Simulation summary

amorphous HfO2 surface with an OH density of 6.7 nm⁻², reaction [C5H7O2]* + HfCpCl3 → Cl* + [C5H7O2]Hf(C5H5)Cl2* (HfCpCl3 = trichloro(cyclopentadienyl)hafnium) at a full inhibitor layer of acetylacetone (enol) (bound by Hacac + OH* → C5H7O2* + H2O; 3.3 per nm²), 1.19 nm² cell, gas at 10 Pa | transition-state theory on ωB97M-V//r2SCAN+rVV10 (remark: not checked against measurements; from a constrained structure, not a true saddle; in the adsorbed product the ligand only bridges to the surface; one patch of a glass that a learned potential made; the product can fall back, so it assumes a further step that takes 1 s; the true top may be higher; with estimated vibrations) | log10 of the net rate per site in s⁻¹ at 150 °C, ignoring competing reactions -10.0 | log10 of the net rate per site in s⁻¹ at 250 °C, ignoring competing reactions -10.9 | log10 of the net rate per site in s⁻¹ at 350 °C, ignoring competing reactions -11.6